formula; case; functional; remark; quadrupole coupling C_Q of ¹⁷O [MHz]; field-gradient asymmetry η
amorphous Ga-Zn-O with Ga:Zn = 2:1; "O atom (bonded to 2 Ga and 1 Zn; to 2 Ga and 2 Zn without the defect; 2.90 Å from the defect) at an O vacancy (charge 0; the missing O was bonded to 3 Ga; nearest metals Ga at 1.6 Å, Ga at 1.7 Å, Zn at 3.4 Å, Zn at 3.4 Å and Ga at 3.5 Å)"; r2SCAN meta-GGA; "such values missed their lab check; a learned potential made the glass; includes a lasting rearrangement of the glass"; 4.15; 0.88